Computed values

TiVMoTe6 (space group Cm, No. 8) | HSE (remark: doubtful: it includes the strain energy of another functional's geometry) | heat of formation: -0.45 eV per atom
Ga4Al3Sb7 (space group R3m, No. 160) | rSCAN (remark: doubtful: it includes the strain energy of another functional's geometry) | heat of formation: -0.25 eV per atom
TiIrCo4 (space group F-43m, No. 216) | r²SCAN (remark: doubtful) | heat of formation: -0.27 eV per atom
RbBaSb (space group F-43m, No. 216) | HSE (remark: doubtful: it includes the strain energy of another functional's geometry) | heat of formation: -0.84 eV per atom
HfCr2SiC4 (space group P3m1) | r²SCAN | heat of formation: 0.18 eV per atom
NaTlS (space group P3m1) | N12 | heat of formation: -0.54 eV per atom
ordered W0.5Mo0.5S0.5Se1.5 (space group P3m1, No. 156) | RPA@r2SCAN | heat of formation: -0.76 eV per atom
Hg3Sn2Se4Te (space group R3m) | GGA-PBEsol | heat of formation: -0.25 eV per atom